Computed values

amorphous SiO2 with 4.1 OH/nm², MoF6 adsorbed on a full inhibitor layer of ethanol (bound by EtOH + OH* → C2H5O* + H2O; 3.4 per nm²), less one molecule per cell,, supercell area 1.45 nm², p_gas = 10 Pa
functional: transition-state theory on rev-vdW-DF2//r2SCAN+rVV10
remark: not checked against measurements; one patch of a glass that a learned potential made; the slab has a lower form; with estimated vibrations
log10 of the equilibrium fractional coverage by the intact molecule, ignoring reactions (400 °C): -10.3

InGaZnO4 in a low-density amorphous state at 5.24 g/cm³, In atom (bonded to 6 O; 3.34 Å from the defect) at an O vacancy (charge 0; the missing O was bonded to 2 Ga and 1 Zn; nearest metals Zn at 1.5 Å, Ga at 1.5 Å, Ga at 2.6 Å, In at 3.3 Å and In at 3.8 Å)
functional: HSE06 on r2SCAN geometries
remark: such values missed their lab check, which had only other elements; a learned potential made the glass; includes a lasting rearrangement of the glass
quadrupole coupling C_Q of ¹¹⁵In: -333 MHz

adsorbate-free Ru (0001) facet, Cl atom (bonded to Si; one of 4 alike) of intact adsorbed Si2Cl6, coverage 0.99 × 10¹⁴ cm⁻²
functional: r2SCAN on r2SCAN+rVV10 geometries
remark: at best metastable, as a reacted form is lower
Bader charge of Cl (ground state): -0.72 e
range of the initial-state Cl 2p3/2 shifts over the like atoms (highest less lowest): 0.16 eV

monoclinic HfO2, Li interstitial, charge +1, atom: Hf with 7 O at 2.10 to 2.22 Å and 1 Li at 2.60 Å, 2.6 Å from the defect
functional: PBEsol ΔSCF on r2SCAN geometries
remark: such values missed their lab check, which had only other elements; the frozen core may make Hf's shifts 10 to 20% too large
core-level Hf 4f binding-energy shift (relative to the perfect crystal): 0.24 eV